Calculated properties

At the MACE-MPA-0+D3(BJ) (machine-learned potential) level, fergusonite LuNbO4 in C2/c (+2.4% uniaxial strain along [100], other dimensions held) shows a strain energy of 5.639 meV/atom and a σ_uniaxial (tensile > 0) of 6.011 GPa.
At the DFT-LDA level, CdSbP in C2 (under uniaxial strain of +1% in the [100] direction) shows a strain energy of 0.446 meV/atom and a σ_uniaxial (tensile > 0) of 0.555 GPa.
According to SevenNet-l3i5 (machine-learned potential), Cu2GeS2Te in Imm2 (under uniaxial strain of -1% in the [010] direction) has a strain energy of 0.429 meV/atom and a σ_uniaxial (tensile > 0) of -0.643 GPa.
According to r2SCAN+D4, Ga3B4P7 in I-4m2 (-3% biaxial strain in the (100) plane) has a strain energy of 27.36 meV/atom and a ⟨σ∥⟩ (tension positive) of -10.04 GPa.